Simulation summary

1. LiScSn [F4̄3m, cubic], temperature: 300, grain: 50, mass of: Li, mass: 14.0: Boltzmann equation in PET-MAD, on a structure that the potential relaxed and DFT didn't, with Li's mass set to 14 mean phonon thermal conductivity for 50 nm grains at room temperature from the Boltzmann transport equation with a machine-learned interatomic potential and a modified mass for one atomic species 3.16 W/m-K